Computed values

Zn(0001) coating on MoN-terminated MoN(11$\bar{2}$0) (δ-MoN type)
functional: r2SCAN+rVV10
ideal work of separation: 2.02 J m-2
W$_{ad}$ (capped at 2γ_metal): 1.15 J m-2
equilibrium wetting angle θ$_{eq}$: 0 degrees
equilibrium interfacial distance d$_{0}$: 2.17 Å

P-3m1 La2O2S(0001) on R-3m LaSb5O12(10-11)
functional: r2SCAN+rVV10
ideal work of separation: 0.637 J m-2
shortest interfacial contact distance: 1.88 Å
interfacial dipole energy: -1.36 eV

cuprite Cu$_{2}$O(111) with a cubic ZnGa$_{2}$O$_{4}$(111) overlayer, lattice match 2
functional: r2SCAN+rVV10
ideal work of separation: 1.78 J m-2
shortest interfacial contact distance: 1.87 Å
interfacial dipole energy: -0.601 eV

monoclinic La$_{2}$Si$_{2}$O$_{7}$(001) with a fluorite ThO$_{2}$(111) overlayer
functional: r2SCAN+rVV10
ideal work of separation: 0.900 J m-2
shortest interfacial contact distance: 2.31 Å
interfacial dipole energy: -0.536 eV

tetragonal Ga$_{2}$AsP(100) [zincblende (110)] with a tetragonal XeF$_{2}$(101) overlayer
functional: r2SCAN+rVV10
ideal work of separation: 2.30 J m-2
shortest interfacial contact distance: 1.58 Å
interfacial dipole energy: 0.596 eV

tetragonal SnO$_{2}$(100) with a monoclinic LuNbO$_{4}$(110) overlayer
functional: r2SCAN+rVV10
ideal work of separation: 1.51 J m-2
shortest interfacial contact distance: 2.05 Å
interfacial dipole energy: -1.83 eV

hexagonal MoS$_{2}$(0001) with a rock-salt LiF(100) overlayer, lattice match 2
functional: r2SCAN+rVV10
ideal work of separation: 0.306 J m-2
shortest interfacial contact distance: 2.95 Å
interfacial dipole energy: -0.202 eV

rhombohedral NaErS$_{2}$(10$\bar{1}$1) with a cubic NaF(100) overlayer
functional: r2SCAN+rVV10
ideal work of separation: 0.394 J m-2
shortest interfacial contact distance: 2.17 Å
interfacial dipole energy: -0.835 eV

monoclinic Ta$_{2}$O$_{5}$(110) with a fcc Cu(111) overlayer
functional: r2SCAN+rVV10
remark: this method failed a lab check: work of separation
ideal work of separation: 1.04 J m-2

Fm-3m MgS(100) on C2/m Zn2V2O7(110)
functional: r2SCAN+rVV10
ideal work of separation: 0.839 J m-2
shortest interfacial contact distance: 2.06 Å
interfacial dipole energy: -0.220 eV

tetragonal CuInSe$_{2}$(110) with a cubic KTaO$_{3}$(110) overlayer
functional: r2SCAN+rVV10
ideal work of separation: 0.909 J m-2
shortest interfacial contact distance: 2.20 Å
interfacial dipole energy: -0.622 eV

Ruddlesden-Popper Ba$_{2}$ZrS$_{4}$(110) with a tetragonal Ba$_{2}$HfS$_{4}$(110) overlayer, lattice match 2
functional: r2SCAN+rVV10
ideal work of separation: 1.29 J m-2
shortest interfacial contact distance: 2.47 Å
interfacial dipole energy: 0.0478 eV

cubic TbHg(111) with a cubic Ca(111) overlayer
functional: r2SCAN+rVV10
ideal work of separation: 1.61 J m-2
shortest interfacial contact distance: 2.94 Å
ΔΦ (Ca relative to TbHg): -0.770 eV

P63/mmc GaS(0001) on P42/mmc PtS(100)
functional: r2SCAN+rVV10
ideal work of separation: 0.734 J m-2
shortest interfacial contact distance: 2.46 Å
interfacial dipole energy: -0.709 eV

P-31c Ti6O(0001) on F-43m GaSb(111)B, fit 2
functional: r2SCAN+rVV10
remark: this method failed a lab check: work of separation
ideal work of separation: 3.13 J m-2

F-43m InAs(110) on R-3m RbTmO2(10-14)
functional: r2SCAN+rVV10
ideal work of separation: 0.503 J m-2
shortest interfacial contact distance: 2.12 Å
interfacial dipole energy: 2.04 eV

orthorhombic PbZrO$_{3}$(100) with a perovskite YScO$_{3}$(001) overlayer
functional: r2SCAN+rVV10
ideal work of separation: 1.11 J m-2
shortest interfacial contact distance: 2.13 Å
interfacial dipole energy: -0.593 eV

CsCl-type TmTl(110) with a fcc Al(111) overlayer, lattice match 2
functional: r2SCAN+rVV10
ideal work of separation: 1.77 J m-2
shortest interfacial contact distance: 2.82 Å
ΔΦ (Al relative to TmTl): 0.272 eV

hexagonal AlN(10$\bar{1}$0) with a trigonal PtSe$_{2}$(0001) overlayer
functional: r2SCAN+rVV10
remark: this method failed a lab check: work of separation
ideal work of separation: 0.585 J m-2

cubic BAs(110) with an α2-Ti$_{3}$Al(10$\bar{1}$0) overlayer
functional: r2SCAN+rVV10
remark: this method failed a lab check: work of separation
ideal work of separation: 3.26 J m-2

zinc-blende ZnTe(110) with a cubic ZnGa$_{2}$O$_{4}$(110) overlayer
functional: r2SCAN+rVV10
ideal work of separation: 0.913 J m-2
shortest interfacial contact distance: 1.97 Å
interfacial dipole energy: 0.0711 eV

Im-3m W(110) on C2/m Ga2O3(100)
functional: r2SCAN+rVV10
remark: this method failed a lab check: work of separation
ideal work of separation: 1.49 J m-2

hexagonal Si$_{3}$N$_{4}$(0001) with a hexagonal Ti$_{5}$Si$_{3}$(0001) overlayer
functional: r2SCAN+rVV10
remark: this method failed a lab check: work of separation
ideal work of separation: 3.84 J m-2

wurtz-kesterite Ag$_{2}$ZnSiS$_{4}$(010) with a hexagonal Ti(0001) overlayer
functional: r2SCAN+rVV10
remark: this method failed a lab check: work of separation
ideal work of separation: 2.32 J m-2